{"formula": "RuAl intermetallic", "sg": "Pm3̄m, no. 221", "case": "S bound to the Ru vacancy, 7 Ru and 4 Al around S, with one Al hop giving V_Al + Al_Ru", "xc": "r2SCAN meta-GGA", "shortest S-Ru interatomic distance [Å]": 2.28, "shortest S-Al interatomic distance [Å]": 2.86, "distance from S to the nearest ideal Al lattice site (vacant) [Å]": 0.26}